Computed values

* germanium, Sn_Ge–P_Ge, at the measured lattice, charge +1, atom: P with 3 Ge at 2.41 Å and 1 Sn at 2.56 Å, part of the defect: r2SCAN ΔSCF (remark: such values missed their lab check, which had only other elements; one k-point can split like atoms by about 0.3 eV) P 2p core-level binding energy shift relative to substitutional P on the Ge site in charge state +1 -0.15 eV, initial-state P 2p binding-energy shift with respect to the P_Ge defect with charge +1 -0.16 eV, final-state screening term in ΔEB(P 2p) relative to P_Ge(q = +1) 0.01 eV
* Pd (Fm-3m), Ge on Pd's site at the 1/2⟨110⟩ edge dislocation, Burgers vector 1/2⟨110⟩, line along ⟨112⟩, glide plane (111), one defect per 9.5 Å of line: GGA-PBEsol (remark: the same calculation in r2SCAN missed its lab check in other metals) segregation energy to the dislocation, sign chosen so that positive means attraction 0.33 eV
* clean Si0.25Ge0.75(001)-2×1, band of the antisymmetric Ge-H stretch of GeH3 bonded to Si (one mode per cell) at the reacting site after the step GeH4(g) → GeH3* + H* (at the two atoms of one dimer (bare Si and bare Si)), 2.5 nm² cell: GGA-PBEsol (remark: not checked against measurements; the product may have lower forms) per-cell infrared absorption intensity for light polarized normal to the surface 0.3 km/mol
* interstitial Cl in amorphous Ga-Zn oxide (Ga:Zn = 1:2), mean over sites: r2SCAN + transition-state theory (remark: a learned potential made the glass; not checked against measurements; a lower hop is often missed; one hop doesn't show how mobile it is) log₁₀ of the minimum-barrier Cl site-to-site hop rate (per s), charge -1, at 100 °C 1.1, log₁₀ of the minimum-barrier Cl site-to-site hop rate (per s), charge -1, at 250 °C 4.4, log₁₀ of the minimum-barrier Cl site-to-site hop rate (per s), charge -1, at 400 °C 6.3
* borophosphosilicate glass (BPSG) with 3 B and 2 P atoms per 14 Si atoms (Si₂₈B₆P₄O₇₅ cell), reaction P-O + HBr → P-Br + H-O of one molecule with one P-O bond, at a 1.58 Å scissile bond chosen as representative, where the attacked phosphorus has 4 O ligands and the leaving oxygen binds 1 B and 1 P at 140° to the bond: r2SCAN+rVV10 (remark: not checked against measurements; the glass is a bond-switching model) pre-reaction complex (PRC) formation energy from the free gas molecule and the empty glass host -0.42 eV
* a single Re adatom on Fe(100): transition-state theory on r2SCAN+rVV10 with RPBE's prefactor (remark: this method missed its lab check on barriers) single-path hopping rate in the most favourable direction at 25 °C 1.5e-05 s⁻¹, single-path hopping rate in the most favourable direction at 100 °C 0.041 s⁻¹, single-path hopping rate in the most favourable direction at 250 °C 320 s⁻¹, single-path hopping rate in the most favourable direction at 400 °C 47000 s⁻¹
* protolytic elimination of HF from SiH₃F + H₂ to form SiH₄ in the gas phase: transition-state theory with Eckart tunneling on ωB97M-V//ωB97X-D3(BJ) (remark: this method missed its lab check on rates) log10 of the reaction efficiency k/k_coll at 100 °C in the high-pressure limit -36.2, log10 of the reaction efficiency k/k_coll at 200 °C in the high-pressure limit -29.2, log10 of the reaction efficiency k/k_coll at 300 °C in the high-pressure limit -24.6, log10 of the reaction efficiency k/k_coll at 400 °C in the high-pressure limit -21.3
* otherwise H-covered Si(110), band of the bend of SiH bonded to three Si (4 modes per cell) beside the reacting site before the step SiH3CH3(g) → SiH3* + CH3* (at two bonded surface atoms (bare Si and bare Si)), 1.3 nm² cell: GGA-PBEsol (remark: not checked against measurements) per-cell infrared absorption intensity for light polarized normal to the surface 1.3 km/mol